crystal	symmetry	case	functional	workfunction [eV]
MgCoNi	Imma	(112) surface	DFT-r2SCAN	3.86
niobium gallium carbide (Nb4GaC2)	Cmcm	(023) facet	DFT-r2SCAN	3.73
zirconium niobium carbide (Zr3NbC)	C2/m	(100) facet	DFT-r2SCAN	3.70
Ti3N	R-3c	(01-12) surface	DFT-r2SCAN	3.88
Hf3MoZn2 intermetallic	Cmmm	(021) facet	DFT-r2SCAN	3.82
Sc4BS3	R-3m	(01-15) facet	DFT (LDA)	3.01
L10 iron palladium	P4/mmm	(101) facet	DFT-r2SCAN	4.61
V3Fe	Pm-3n	(210) surface, no spin	DFT-PBEsol	4.35
Sm2Mo2C3	C2/m	(001) surface	DFT-r2SCAN	2.55
silver chromium chloride (Ag2CrCl6)	P-1	(101) facet	r2SCAN+rVV10	6.87
calcium nitride (Ca8N5)	F-43m	(100) facet	DFT-r2SCAN	2.57
CaAc2Ge2	P4/mbm	(210) surface	r2SCAN+rVV10	3.36
Mo3Ir	Pm-3n	(111) surface	DFT-r2SCAN	4.27
V4O9	Pnma	(100) surface	DFT-r2SCAN	6.41
scandium silver silicide (Sc2AgSi2)	P4/mbm	(201) facet	DFT-PBEsol	4.13
Ag3Al intermetallic	P63/mmc	(10-10) facet	DFT-r2SCAN	4.54